{"compound": "In replacing Hf near the interface of an amorphous HfO2 layer on amorphous In2O3", "system": "1.3 Å deep in the a-HfO2 layer measured from interface 1, bonded to 6 O", "method": "HSE06", "remark": "one site in one model; a metastable level; not converged with the cell's size; this method missed its lab check; includes rebonding", "charge transition level above the a-In2O3 VBM for 0 → -1, at the fixed geometry of the initial charge state [eV]": 2.89, "relaxation energy after the vertical transition from charge 0 to -1 [eV]": 1.76, "mass-weighted distortion ΔQ (0/-1) [amu^½ Å]": 17.5}